First-principles data

rhombohedral BaTiO3, Zn-on-Ba substitution by r²SCAN -> r_min(Zn–O), charge state q = +4 1.99 Å, off-center displacement of Zn (charge state +4) 1.11 Å, r_min(Zn–O), charge state q = +2 2.00 Å, off-center displacement of Zn (charge state +2) 0.88 Å, r_min(Zn–O), charge state q = 0 2.04 Å, off-center displacement of Zn (charge state 0) 1.12 Å